Simulation summary

Cu2RuCl6 (R-3)
functional: r²SCAN+rVV10
electronic DOS at the Fermi energy: 0.52 per eV per atom

tetragonal Nb5Ir4Pt (P4/mmm, no. 123)
functional: r²SCAN
absorptive part of the interband relative permittivity at 0.5 eV: 62
absorptive part of the interband relative permittivity at 0.75 eV: 31
absorptive part of the interband relative permittivity at 1 eV: 21
absorptive part of the interband relative permittivity at 1.25 eV: 16
absorptive part of the interband relative permittivity at 1.5 eV: 17
absorptive part of the interband relative permittivity at 2 eV: 27